compound & case & functional & remark & shortest interfacial P-W bond, adsorbate P to substrate W [angstrom] \\
\hline
PH3 on the bare tungsten (110) surface & coverage 0.88 per nm², intact & rev-vdW-DF2 & at best metastable, as a reacted form is lower in r2SCAN+rVV10 & 2.48 \\